Calculated properties

[PBE0-D3(BJ)//ωB97X-D3(BJ)] gas-phase dissociative electron attachment e⁻ + ZnEt(OSiMe3) → ZnEt⁻ + OSiMe3 (remark: not checked against measurements): Eth (thermochemical, 0 K) = 3.65 eV
[CCSD(T)//ωB97X-D3(BJ)] the gas-phase dissociative electron attachment e⁻ + Al(acac) → Al⁻ + acac, acac: acetylacetonato (remark: not checked against measurements): Eth (thermochemical, 0 K) = 4.73 eV
[r²SCAN-D4//ωB97X-D3(BJ)] gas-phase dissociative ionization e⁻ + Hf(MeCp)Me(OMe) → HfMe(OMe) + MeCp⁺ + 2 e⁻ (remark: not checked against measurements; a ground state's spin is unsure): Eth (thermochemical, 0 K) = 12.49 eV
[B2GP-PLYP-D3(BJ)//ωB97X-D3(BJ)] the gas-phase dissociative electron attachment e⁻ + SiF2(NH2) → SiF2 + NH2⁻ (remark: not checked against measurements): Eth (thermochemical, 0 K) = 1.93 eV
[PBE0-D3(BJ)//ωB97X-D3(BJ)] dissociative electron attachment to gas-phase SnF3I yielding I⁻ and SnF3 (remark: not checked against measurements): Eth (thermochemical, 0 K) = -0.50 eV
[PBE0-D3(BJ)//ωB97X-D3(BJ)] the gas-phase dissociative ionization e⁻ + Cd(OH) → Cd⁺ + OH + 2 e⁻ (remark: not checked against measurements): Eth (thermochemical, 0 K) = 10.13 eV
[B2GP-PLYP-D3(BJ)//ωB97X-D3(BJ)] gas-phase dissociative electron attachment e⁻ + Co(tmeda) → Co⁻ + tmeda, tmeda: tetramethylethylenediamine (remark: not checked against measurements; a ground state's spin is unsure; an electronic state is unsure): Eth (thermochemical, 0 K) = -0.22 eV
[ωB97M-V//ωB97X-D3(BJ)] gas-phase dissociative ionization e⁻ + Rh(CO)(CNMe) → Rh(CNMe)⁺ + CO + 2 e⁻, CNMe: methyl isocyanide (remark: not checked against measurements): Eth (thermochemical, 0 K) = 8.11 eV